Computed values

Crystal	Case	Method	Remark	Result
α-cristobalite SiO2(101) with 4.9 single silanols per nm²	O atom (in Cl3H2HfO3Si; bonded to Si and Hf) of the adsorbed product of the step Hf-O-H* + SiCl4 → Hf-O-SiCl3* + HCl (earlier: HfCl4 binds at O-H and loses Cl as HCl, then H2O replaces the grafted group's Cl with OH, releasing HCl (three times)), coverage 0.61 per nm²	PBEsol ΔSCF on r2SCAN+rVV10 geometries	not checked against measurements; the product may have lower forms	ΔBE(O 1s) vs. gas-phase H₂O (reference O bonded to 2 H) -2.54 eV
β-N₄Si₃	substitutional oxygen impurity at the nitrogen site, N 2c site on the threefold axis, -1 charge state, free-carrier scattering neglected, defect concentration 1 × 10²⁰ cm⁻³, directionally averaged	HSE06 (partly with r2SCAN force constants) + T-matrix and Boltzmann transport	the same calculation in r2SCAN missed its lab check on dopants that give free carriers; the defect's scattering is probably a little low; this method makes the pure crystal's conductivity far too high	LTC at room temperature with a 20 nm boundary MFP 18.0 W m⁻¹ K⁻¹; LTC at room temperature with a 100 nm boundary MFP 36.4 W m⁻¹ K⁻¹; LTC at room temperature with a 1000 nm boundary MFP 71.3 W m⁻¹ K⁻¹
a-InZnO (In:Zn = 1:1)	O atom (bonded to 2 In and 1 Zn; 3.30 Å from the defect) at interstitial H (charge -1; as H on metal; nearest metals Zn at 1.7 Å, In at 1.9 Å, Zn at 2.5 Å, Zn at 3.2 Å and In at 3.3 Å)	LAK on r2SCAN geometries	such values missed their lab check; a learned potential made the glass; usually not the lowest form at this charge	¹⁷O quadrupole coupling C_Q (eQV_zz/h) 5.10 MHz
an As dangling bond (backed by one Al, one Ga and one In) near the interface of Al2O3 on As-terminated In0.5Ga0.5As(001)	1.0 Å into the In0.5Ga0.5As from interface 2, the lower As-terminated (001) face of In0.5Ga0.5As against Al2O3, total charge 0, reaction: As-H + H2O → As-OH + H2	r2SCAN+rVV10	one path at one site in one model; an end point may not be fully relaxed; more than one step, with one saddle converged; the path dips below its start; not checked against measurements	activation energy of the forward reaction 1.12 eV
amorphous WO₃ slab with a surface OH density of 4.1 per nm², modeling the native oxide on tungsten	reaction MoOF4 → MoOF3* + F*, supercell area 1.46 nm², p_gas = 10 Pa	transition-state theory on ωB97M-V//r2SCAN+rVV10	r2SCAN+rVV10 missed its lab check on sticking probabilities; one patch of a glass that a learned potential made; other bonds change too; the product can fall back, so it assumes a further step that takes 1 s; with estimated vibrations	base-10 logarithm of the per-site net rate in s⁻¹ at 150 °C, assuming no competing reactions -3.6; base-10 logarithm of the per-site net rate in s⁻¹ at 250 °C, assuming no competing reactions -5.4; base-10 logarithm of the per-site net rate in s⁻¹ at 350 °C, assuming no competing reactions -6.6; base-10 logarithm of the per-site net rate in s⁻¹ at 450 °C, assuming no competing reactions -7.5
InGaZnO₄:Ce (R3m, 25% substitution on the In site, [Ce] = 3.1×10²¹ cm⁻³)	periodically doped crystal, Ga and Zn segregated by layer, neutral dopants, cell held at the pristine r2SCAN size and shape, no spin-orbit interaction	r2SCAN meta-GGA	not checked against measurements; dopant states pin the Fermi level, so the carrier count is an estimate	band velocity relative to the undoped band's (corrected for the array's band folding, conduction band, at the level that 0.5 electrons per dopant would reach) 1.01; spectral weight kept by the unfolded band (conduction band, at the level that 0.5 electrons per dopant would reach) 88 %; share of the band on Ce (conduction band, at the level that 0.5 electrons per dopant would reach) 2.9 %; share of the band on the replaced atom before doping (conduction band, at the level that 0.5 electrons per dopant would reach) 6.2 %
the reaction C6H6* → cyclo[CCHCHCHCHCH]* + H* on Cu(111)	-	RPBE//rev-vdW-DF2	not checked against measurements	reaction energy at infinite separation of the adsorbed species 1.06 eV
zincite (OZn)	missing zinc atom, charge -1, spin 1/2, about Cs symmetry, nucleus: Zn with 4 O at 1.96 to 1.98 Å, 4.82 Å from the atom with the most spin, mean of 2 alike	HSE06 hybrid DFT	the sign means little, as η is near 1	⁶⁷Zn quadrupolar coupling constant CQ 2.83 MHz; EFG asymmetry parameter η 0.99